Si–O bond scission by water in the low-k SiOCH cluster model Si(CH<sub>3</sub>)(OH)<sub>2</sub>–OSiH<sub>3</sub> under aqueous conditions, associative pathway in pure water, 2 extra explicit H2O by LC-ωPBE-D3(BJ)/SMD//B3LYP-D4 (remark: this method missed its lab check; the change with temperature is unreliable) -> per-bond log10 TST rate (rate in s⁻¹) in water alone at T = 80 °C -6.0, per-bond log10 TST rate (rate in s⁻¹) in water alone at T = 160 °C -4.4
ClO⁻-mediated Si–H bond oxidation of the Si model cluster Si(SiH<sub>3</sub>)<sub>2</sub>F–H in water, stepwise oxidation mechanism, 3 additional explicit waters, etchant concentration 1 mol/L by r²SCAN-D4/SMD//B3LYP-D4 (remark: this method missed its lab check; the change with temperature is unreliable; only the oxidant's O transfer was searched, and its Cl transfer may be much faster) -> log₁₀(k<sub>TST</sub>/s⁻¹) per bond (80 °C, [etchant] = 1 M) 5.9